Simulation summary

According to r²SCAN+rVV10, orthorhombic Si<sub>2</sub>N<sub>2</sub>O(100)/hexagonal InN(10-10) has an ideal work of separation (W<sub>sep</sub>) of 2.34 J/m² and an interfacial dipole of 0.66 eV.

According to r²SCAN+rVV10, P-4m2 AlGaAs2(001) [zincblende (100)] on Pmc21 InGaN2(100) [wurtzite (11-20)] has an ideal work of separation (W<sub>sep</sub>) of 2.15 J/m².

According to r²SCAN+rVV10, orthorhombic KO(111)/trigonal SiO<sub>2</sub>(10-10) has an ideal work of separation (W<sub>sep</sub>) of 0.16 J/m², a shortest interfacial contact distance of 2.91 Å and an interfacial dipole of -0.20 eV.

At the r²SCAN+rVV10 level, cubic Ge(111)/rhombohedral Th<sub>3</sub>N<sub>4</sub>(0001) shows an ideal work of separation (W<sub>sep</sub>) of 1.45 J/m² and an interfacial dipole of 0.69 eV.

At the r²SCAN+rVV10 level, hexagonal Zr<sub>5</sub>Al<sub>3</sub>C(0001)/cubic Na<sub>2</sub>Se(111) (remark: this method failed a lab check: work of separation) shows an ideal work of separation (W<sub>sep</sub>) of 0.57 J/m².

According to r²SCAN+rVV10, cubic PtAl(111)/cubic Mg<sub>2</sub>Ge(111) (remark: this method failed a lab check: work of separation) has an ideal work of separation (W<sub>sep</sub>) of 2.02 J/m².

At the r²SCAN+rVV10 level, cubic Y<sub>3</sub>Al<sub>5</sub>O<sub>12</sub>(110)/cubic InAs(110) shows an ideal work of separation (W<sub>sep</sub>) of 0.78 J/m² and an interfacial dipole of -0.73 eV.

According to r²SCAN+rVV10, I-42d CaGeN2(001) on P-43m Cu3VS4(100) has an ideal work of separation (W<sub>sep</sub>) of 0.94 J/m² and an interfacial dipole of -1.27 eV.

According to r²SCAN+rVV10, rhombohedral LaCuO<sub>3</sub>(01-12)/hexagonal Pd<sub>2</sub>Ge(10-10) has an ideal work of separation (W<sub>sep</sub>) of 2.53 J/m², a shortest interfacial contact distance of 1.79 Å and a contact potential difference V<sub>CPD</sub> of 1.61 eV.

At the r²SCAN+rVV10 level, Fm-3m Au(111) on F-43m ZnS(111)A (remark: this method failed a lab check: work of separation) shows an ideal work of separation (W<sub>sep</sub>) of 0.84 J/m².

According to r²SCAN+rVV10, hexagonal NaO(10-10)/cubic C(110) has an ideal work of separation (W<sub>sep</sub>) of 1.30 J/m² and an interfacial dipole of -3.59 eV.

According to r²SCAN+rVV10, tetragonal NbAs(001)/tetragonal BaSe<sub>3</sub>(001) (remark: this method failed a lab check: work of separation) has an ideal work of separation (W<sub>sep</sub>) of 1.15 J/m².

At the r²SCAN+rVV10 level, orthorhombic Cu<sub>3</sub>Al(100)/cubic BN(111)B (remark: this method failed a lab check: work of separation) shows an ideal work of separation (W<sub>sep</sub>) of 2.51 J/m².

At the r²SCAN+rVV10 level, tetragonal AgInS<sub>2</sub>(101)/tetragonal MgGeAs<sub>2</sub>(101), lattice match 2 shows an ideal work of adhesion of 0.87 J/m² and an interfacial dipole of 0.78 eV.

At the r²SCAN+rVV10 level, monoclinic AlGa<sub>3</sub>N<sub>4</sub>(010) [wurtzite (11-20)]/trigonal GeO<sub>2</sub>(10-10) shows an ideal work of separation (W<sub>sep</sub>) of 2.34 J/m² and an interfacial dipole of -1.87 eV.

According to r²SCAN+rVV10, P63/mcm Zr5Al3C(0001) on F-43m GaSb(111)A (remark: this method failed a lab check: work of separation) has an ideal work of separation (W<sub>sep</sub>) of 2.15 J/m².

According to r²SCAN+rVV10, SiO<sub>2</sub>(110) [I-42d]/tetragonal Sr<sub>2</sub>TiO<sub>4</sub>(110) has an ideal work of separation (W<sub>sep</sub>) of 1.11 J/m² and an interfacial dipole of 0.94 eV.

At the r²SCAN+rVV10 level, I-42d MgGeP2(101) on I-42d AgGaS2(101), fit 3 shows an ideal work of adhesion of 0.97 J/m² and an interfacial dipole of -0.98 eV.

According to r²SCAN+rVV10, Cmcm HfSi2(001) on Cmc21 Si2N2O(100) (remark: this method failed a lab check: work of separation) has an ideal work of separation (W<sub>sep</sub>) of 2.14 J/m².

According to r²SCAN+rVV10, tetragonal TaP(001)/rhombohedral LaCuO<sub>3</sub>(01-12) (remark: the work of separation and contact potential missed their lab checks) has an ideal work of separation (W<sub>sep</sub>) of 5.69 J/m² and a contact potential difference V<sub>CPD</sub> of -1.88 eV.

According to r²SCAN+rVV10, cubic ZrW<sub>2</sub>(111)/orthorhombic PdF<sub>4</sub>(100) (remark: this method failed a lab check: work of separation) has an ideal work of separation (W<sub>sep</sub>) of 9.12 J/m².

At the r²SCAN+rVV10 level, cubic Rh<sub>2</sub>P(100)/tetragonal NbAs(001) (remark: the work of separation and contact potential missed their lab checks) shows an ideal work of separation (W<sub>sep</sub>) of 3.12 J/m² and a contact potential difference V<sub>CPD</sub> of 0.29 eV.

At the r²SCAN+rVV10 level, monoclinic Ta<sub>2</sub>O<sub>5</sub>(100)/orthorhombic Si<sub>2</sub>N<sub>2</sub>O(100) shows an ideal work of separation (W<sub>sep</sub>) of 2.67 J/m² and an interfacial dipole of -0.06 eV.

According to r²SCAN+rVV10, cubic CaO(100)/tetragonal Cu<sub>2</sub>ZnSnS<sub>4</sub>(001) has an ideal work of separation (W<sub>sep</sub>) of 0.88 J/m², a shortest interfacial contact distance of 1.93 Å and an interfacial dipole of -2.17 eV.